{"compound": "thermal atomic layer deposition of Ir on Ir(211) from IrF₆ and N₂H₄, with IrF₆ dosed first", "system": "doses: 10 Pa for 2 s then 100 Pa for 10 s, with 5 s purges", "method": "a mean-field microkinetic model on RPBE//rev-vdW-DF2 (worse than guessing on published processes)", "remark": "this model missed its lab check; every site acts as a step edge in the model; etching; that may be false, as this functional puts deposition too far uphill", "net growth per cycle of iridium at a deposition temperature of 100 °C [atoms/nm²]": -440, "net growth per cycle of iridium at a deposition temperature of 200 °C [atoms/nm²]": -5400, "net growth per cycle of iridium at a deposition temperature of 300 °C [atoms/nm²]": -4500, "net growth per cycle of iridium at a deposition temperature of 400 °C [atoms/nm²]": -4400}